Computed values

Ge3Si3N8 [No. 159] by GLLB-SC → directionally averaged hole effective mass (harmonic mean) 1.617 mₑ
wurtzite AlSb, under biaxial strain of +0.5% in the (11-20) plane by PBE → directionally averaged hole effective mass (harmonic mean) 0.194 mₑ, total energy per atom referenced to zero strain 0.464 meV per atom, mean biaxial stress (tension positive) 0.515 GPa; vs measured: unstrained AlSb (zincblende, F-43m): hole mass = 0.4 m_e (300 K)
GeSi3 [No. 8] by PBEsol → directionally averaged hole effective mass (harmonic mean) 0.184 mₑ
Hf3SnO8 [No. 123] by PBE → directionally averaged hole effective mass (harmonic mean) 0.875 mₑ
TaNbO5 [Pmn21] by LDA → directionally averaged hole effective mass (harmonic mean) 2.153 mₑ
HfZr2TiSe8 [I-42m] by PBEsol (remark: doubtful: the gap is so narrow that the bands may be inverted) → directionally averaged hole effective mass (harmonic mean) 0.302 mₑ
W3MoSe6Te2 [Pmm2], -1% uniaxial strain along [001] by PBE+D3(BJ) (remark: doubtful) → directionally averaged hole effective mass (harmonic mean) 0.601 mₑ
SnHf5N8 [R-3m], -3% biaxial strain in the (0001) plane, other dimensions held by PBE → directionally averaged hole effective mass (harmonic mean) 0.620 mₑ, total energy per atom referenced to zero strain 40.54 meV per atom, mean biaxial stress (tension positive) -16.99 GPa
tetragonal SrTiO3 [No. 140], under biaxial strain of -2% in the (001) plane by PBE (remark: doubtful) → directionally averaged hole effective mass (harmonic mean) 1.721 mₑ
HgZn3S4 [No. 156], under biaxial strain of -0.75% in the (0001) plane by PBEsol → directionally averaged hole effective mass (harmonic mean) 0.365 mₑ
In2AuCl3 [No. 164] by r2SCAN → directionally averaged hole effective mass (harmonic mean) 0.591 mₑ
Zr3GeO8 [No. 65] by PBE → directionally averaged hole effective mass (harmonic mean) 2.032 mₑ
Zn2GeSiN4 [Pc], +3% biaxial strain in the (010) plane by PBEsol → directionally averaged hole effective mass (harmonic mean) 0.643 mₑ, mean biaxial stress (tension positive) 11.02 GPa
hexagonal BN, sheared by +3.6% between the [1-100] and [11-20] axes by rev-vdW-DF2 (remark: doubtful) → directionally averaged hole effective mass (harmonic mean) 0.986 mₑ
W2SSeTe2 [No. 156] by LDA → directionally averaged hole effective mass (harmonic mean) 0.967 mₑ
Cd2WGeO6 [R3] by PBEsol → directionally averaged hole effective mass (harmonic mean) 1.421 mₑ
BaAuTeF [P4/nmm] by PBE+D3(BJ) → directionally averaged hole effective mass (harmonic mean) 0.404 mₑ
YScTa2O8 [No. 3] by GLLB-SC (remark: doubtful) → directionally averaged hole effective mass (harmonic mean) 3.346 mₑ
CaS2 [I4/mmm] by PBE → directionally averaged hole effective mass (harmonic mean) 0.803 mₑ
24R-SiC by PBEsol → directionally averaged hole effective mass (harmonic mean) 0.618 mₑ; vs measured: SiC (6H, P63mc): hole mass = 1 m_e (p-type, Hall measurements)
Sb4S4BrI3 [No. 6], -0.5% axial strain in the [001] direction by PBE+D3(BJ) (remark: doubtful) → directionally averaged hole effective mass (harmonic mean) 1.244 mₑ
InGa3Se3S [P3m1] by LDA → directionally averaged hole effective mass (harmonic mean) 0.181 mₑ
MgZnCl4 [C2/m], +0.8% biaxial strain in the (100) plane by PBE+D3(BJ) (remark: doubtful) → directionally averaged hole effective mass (harmonic mean) 1.377 mₑ
MgSnO2 [No. 99] by vdW-DF-cx → directionally averaged hole effective mass (harmonic mean) 1.648 mₑ